Calculated properties

r2SCAN on HSE06 geometries gives the Cl_O–Y_Zr pair in monoclinic ZrO2 (space group P2_1/c, No. 14) (charge -1, spin 1/2, on the O site with 3 Zr at a mean 2.09 Å, about C1 symmetry, nucleus: Zr with 6 O at 2.09 to 2.29 Å and 1 Cl at 2.46 Å, with the most spin) (remark: hardly checked against measurements for such a metal; the orbital term is left out, and may be large; the isotropic part lacks core polarization; in a test radical the isotropic part was over 25% off the all-electron value) an axial hyperfine parameter b of ⁹¹Zr (defined by A∥ = a + 2b) of 8.26 MHz. r2SCAN on HSE06 geometries predicts that the Sr_Hf–W_Hf pair in HfZrO4 (space group Pc, No. 7) (polar orthorhombic phase, Hf and Zr in alternate (001) planes, charge +1, spin 1/2, about C1 symmetry, nucleus: Zr with 7 O at 2.02 to 2.33 Å, 2.1 Å from the atom with the most spin) (remark: this charge is never the stable one; the isotropic part lacks core polarization; in a test radical the isotropic part was over 25% off the all-electron value) has an axial hyperfine parameter b of ⁹¹Zr (defined by A∥ = a + 2b) of 0.77 MHz.